Simulation summary

According to r2SCAN meta-GGA, SnGe5S6 [P2/m] has a formation enthalpy of -0.18 eV/atom.

According to DFT (PBEsol), Ti3V2 [No. 166] has a volume per atom of 15.0 Å^3/atom.

According to DD-r2SCANH, HgSe [No. 154] (+1.6% [1-100] uniaxial strain) has a computed minimum direct band gap of 2.210 eV. When unstrained HgSe (F-43m) is measured, the band gap is 0.0 eV (zero-gap material).

At the optB88-vdW level, C5H14ClN3 [No. 14] (at 6 gigapascals) shows a computed band-gap energy of 4.02 eV.

According to PET-OMat-S+D3(BJ) (machine-learned potential), RhTeBr [C2/m] has a K_0 of 41 GPa.

According to SCAN, γ-MnSe (remark: not the ground state) has a hole conductivity effective mass (directional harmonic mean) of 0.238 m_0 and a largest local spin magnetic moment μ_spin of 4.408 μ_B.

At the rev-vdW-DF2 level, Ti2AsPSe8 [No. 12] (-2.4% equibiaxial strain in (001)) shows a near-Fermi-level density of states (DOS, window half-width ≈ 0.4 eV) of 0.390 states/eV per atom, an E_strained − E_unstrained of 7.258 meV atom⁻¹ and an average in-plane stress (tensile positive) of -2.314 GPa.

According to HSE03, Zr2Nb3CrN6 [P3m1] (spins ferromagnetic) has a near-Fermi-level density of states (DOS, window half-width ≈ 0.4 eV) of 0.316 states/eV per atom, a spin polarization ratio near the Fermi energy of -9.67 % and a largest local spin magnetic moment μ_spin of 2.412 μ_B.